Computed values

MnO₇SbY₂ (Imma), (011) facet; DFT (r2SCAN) (remark: may be polar); surface energy γ: 0.95 J/m^2
Cl₃HgTl (Pnma), (102) facet; r2SCAN+rVV10; surface energy γ: 0.33 J/m^2
GaOZr₃ (Cmcm), (130) facet; r2SCAN+rVV10; surface energy γ: 1.81 J/m^2
CrLaSb₃ (Pbcm), (100) facet; r2SCAN+rVV10; surface energy γ: 1.04 J/m^2
O₄PrScSr (P2₁2₁2₁), (100) facet; DFT (r2SCAN); surface energy γ: 1.13 J/m^2
LuYO3 (P63/mmc), (10-11) surface; DFT (r2SCAN); surface energy γ: 1.42 J/m^2
Ga₃Ni₄Y₂ (Cmce), (130) facet, NM calculation; DFT (r2SCAN); surface energy γ: 1.47 J/m^2
HfZrO4 (P21/c), (010) surface; r2SCAN+rVV10; surface energy γ: 1.63 J/m^2